HSEsol gives Cs2AgAuCl2Br4 (I4/mmm, No. 139) a theoretical bandgap energy of 1.54 eV.

DFT (PBEsol) predicts that the (100) surface of Fe4Co3Pd (I4/mmm) (7.7 Å film) has a theoretical bandgap energy of 0.00 eV.

DFT-LDA gives the (001) surface of Pt7Ag5 (C2/m) (6.9 Å film) a theoretical bandgap energy of 0.00 eV.

HSE12 gives a (110) film of Zr3Fe2Rh (about 9 Å thick ({110} on the underlying cubic axes), with Ni for the outermost Fe) a theoretical bandgap energy of 0.00 eV.

r2SCAN meta-GGA predicts that a (110) slab of LaIr2Al3 intermetallic (Cmcm, No. 63) (slab thickness = 6.2 Å) has a theoretical bandgap energy of 0.00 eV.

DFT (PBEsol) predicts that LiSc2NbN4 (lithium scandium niobium nitride) (Fmm2, No. 42) has a theoretical bandgap energy of 0.53 eV.

SCAN0 predicts that Cu2CdGeTe4 (C2, No. 5) has a theoretical bandgap energy of 1.07 eV.

HSE06 hybrid DFT gives the (101) surface of Sc5Pd4Au (P4/mmm) (12.8 Å film) a theoretical bandgap energy of 0.00 eV.